First-principles data

r²SCAN gives neutral Co on the Hf site (next to 4 Co and 4 Fe) in trigonal Co2FeHf3 (P-3m1) (36-atom cell) an average outward displacement of the defect's nearest neighbors of 0.031 Å and a maximum displacement of a host atom from its unrelaxed position of 0.145 Å. r2SCAN+SOC gives a Pt atom occupying an Ir lattice site in D019 Ir3W (1 in 18) a DOS near E_F (about ±0.4 eV) of 0.590 states/eV per atom.